DFT results

- reaction Ru(MeCp)2* → Ru(MeCp)* + (MeCp)* on Ru(0001) precovered with 1.3 (MeCp) per nm², supercell area of 1.59 nm²: optB88-vdW//rev-vdW-DF2 (remark: the same calculation in rev-vdW-DF2 missed its lab check on clean surfaces' barriers; the clean surface was searched harder than the layer; DFT didn't follow the whole path; the clean surface's value is doubtful) difference in gas-referenced transition-state energy between the covered and clean surfaces (covered − clean) 0.44 eV
- reaction chd* → cyclo[CH2CHCHCHCHCH]* + H* on Ir(111) precovered with 1.9 (Cp) per nm², 1.61 nm² cell, chd: 1,3-cyclohexadiene: optB88-vdW//rev-vdW-DF2 (remark: the same calculation in rev-vdW-DF2 missed its lab check on clean surfaces' barriers; the layer has a lower arrangement that the search missed; the clean surface's cell may differ in width) difference in gas-referenced transition-state energy between the covered and clean surfaces (covered − clean) 0.50 eV
- Mo((CH$_3$)$_3$CN)2Cl$_2$* → Mo((CH$_3$)$_3$CN)2Cl* + Cl* over Mo(110) at 14.3 preadsorbed Al per nm², supercell area of 1.75 nm²: optB88-vdW//rev-vdW-DF2 (remark: the same calculation in rev-vdW-DF2 missed its lab check on clean surfaces' barriers; the clean surface's value is doubtful) difference in gas-referenced transition-state energy between the covered and clean surfaces (covered − clean) 2.69 eV
- adsorbed CH$_3$OH splitting into adsorbed CH$_3$ and OH on Rh(211) predosed with 1.7 (Cp) per nm², supercell area of 1.78 nm²: RPBE//rev-vdW-DF2 (remark: the layer rearranges into a higher form than its reference, and a lower one may exist; the search may have missed a lower arrangement of the layer; the clean surface's cell may differ in width) difference in gas-referenced transition-state energy between the covered and clean surfaces (covered − clean) 0.63 eV
- reaction Si2Cl6* → 2 SiCl3* on Ni-terminated δ-Ni2Si(100) (axes b < a < c) precovered with 3.8 Cl per nm², supercell area of 1.05 nm²: optB88-vdW//rev-vdW-DF2 (remark: the same calculation in rev-vdW-DF2 missed its lab check on clean surfaces' barriers; the barrier may be too high, as the path starts above the reactants' lowest state; the surface itself rearranges; the layer rearranges into a higher form than its reference, and a lower one may exist; only an estimate, as no saddle converged; the clean surface's value is doubtful) difference in gas-referenced transition-state energy between the covered and clean surfaces (covered − clean) 0.00 eV
- AlCl3* dissociation to AlCl2* and Cl* on the Al/Sc-terminated Al3Sc(111) surface at a preadsorbed Br coverage of 7.7 nm⁻², 1.16 nm² cell: optB88-vdW//rev-vdW-DF2 (remark: the same calculation in rev-vdW-DF2 missed its lab check on clean surfaces' barriers; the saddle has no imaginary mode on a rigid slab; it binds differently on the clean surface) difference in gas-referenced transition-state energy between the covered and clean surfaces (covered − clean) 2.31 eV
- reaction Ru(CO)4* → Ru(CO)3* + CO* on Ru/Si-terminated CsCl-type RuSi(110) precovered with 10.3 H per nm², supercell area of 0.97 nm²: rev-vdW-DF2 (remark: this method missed its lab check on clean surfaces' barriers; the layer rearranges into a higher form than its reference, and a lower one may exist; only an estimate, as no saddle converged; the clean surface's value is doubtful) difference in gas-referenced transition-state energy between the covered and clean surfaces (covered − clean) 0.24 eV
- cleavage of SiH$_4$* into SiH$_3$* and H* on the (100) face of Co/Si-terminated CoSi predosed with 3.2 Me-amd per square nanometre, 1.56 nm² cell, Me-amd: N,N'-dimethylacetamidinate: r2SCAN+rVV10//rev-vdW-DF2 (remark: the same calculation in rev-vdW-DF2 missed its lab check on clean surfaces' barriers; the layer has a lower arrangement that the search missed; the slab's lower magnetic state isn't used; the clean surface's cell may differ in width; the clean surface's value is doubtful) difference in gas-referenced transition-state energy between the covered and clean surfaces (covered − clean) 0.40 eV
- reaction Ni(CH2CHCH2)(Cp)* → Ni(CH2CHCH)(Cp)* + H* on Ni/Si-terminated NiSi(111) precovered with 1.9 (Cp) per nm², supercell area of 1.54 nm²: rev-vdW-DF2 (remark: this method missed its lab check on clean surfaces' barriers; the clean surface was searched harder than the layer; the clean surface's cell may differ in width) difference in gas-referenced transition-state energy between the covered and clean surfaces (covered − clean) -0.45 eV
- reaction Ni(dmap)2* → Ni(CH3N(CH3)CH2C(CH3)O)(dmap)* + H* on Al/Ni-terminated NiAl(110) precovered with 4.9 C2H5 per nm², 1.64 nm² cell, dmap: 1-dimethylamino-2-propoxide: optB88-vdW//rev-vdW-DF2 (remark: the same calculation in rev-vdW-DF2 missed its lab check on clean surfaces' barriers; the barrier may be too high, as the path starts above the reactants' lowest state; it binds differently on the clean surface) difference in gas-referenced transition-state energy between the covered and clean surfaces (covered − clean) 0.97 eV
- the reaction AlI3* → AlI2* + I* on Al-terminated Al3Ta(110) precovered with 7.2 Br per nm², 1.4 nm² cell: r2SCAN+rVV10//rev-vdW-DF2 (remark: the same calculation in rev-vdW-DF2 missed its lab check on clean surfaces' barriers; the layer has a lower arrangement that the search missed; the surface itself rearranges; counts from the reactant's rearranged layer; may include a further rebuilding of the surface; it binds differently on the clean surface) difference in gas-referenced transition-state energy between the covered and clean surfaces (covered − clean) 1.94 eV
- reaction Ru(acac)2(CO)2* → Ru(acac)2(CO)* + CO* on Al-terminated RuAl(100) precovered with 14.9 Al per nm², 1.61 nm² cell, acac: acetylacetonate: optB88-vdW//rev-vdW-DF2 (remark: the same calculation in rev-vdW-DF2 missed its lab check on clean surfaces' barriers; the layer is metastable; the clean surface was searched harder than the layer; it binds differently on the clean surface) difference in gas-referenced transition-state energy between the covered and clean surfaces (covered − clean) 1.59 eV